{"compound": "LaO3Y", "space_group": "#156", "system": "+0.75% uniaxial strain along [0001]", "method": "PBE", "electron effective mass [m_0]": 1.02}
{"compound": "AlGa3N4", "space_group": "#156", "system": "+0.5% biaxial strain in the (10-10) plane", "method": "BLYP+D3", "electron effective mass [m_0]": 0.21}
{"compound": "cubic perovskite AlO3Y", "method": "r2SCAN", "electron effective mass [m_0]": 0.47}
{"compound": "Mg6ZnS7", "space_group": "R-3m", "method": "PBE", "electron effective mass [m_0]": 0.41}
{"compound": "monoclinic InSe", "method": "LDA (VWN)", "remark": "doubtful", "electron effective mass [m_0]": 0.20, "experiment": "InSe (phase not stated): electron mass = 0.143 m_e"}
{"compound": "GeOP2Si", "space_group": "#4", "method": "r2SCAN", "electron effective mass [m_0]": 0.43}
{"compound": "LuRbS2", "space_group": "#166", "method": "r2SCAN", "electron effective mass [m_0]": 0.51}
{"compound": "AgLi5O2S", "space_group": "#123", "system": "-0.75% uniaxial strain along [100]", "method": "PBEsol", "remark": "doubtful", "electron effective mass [m_0]": 0.76}